First-principles data

Q: What does r²SCAN0 give for GeSiO4 in #65 (+2% [010] uniaxial strain)?
A: The calculated minimum vertical band gap is 6.210 eV.

Q: What does HSE06@PBE give for SnGeO4 in #65 (+3% [100] uniaxial strain)?
A: The calculated minimum vertical band gap is 2.546 eV.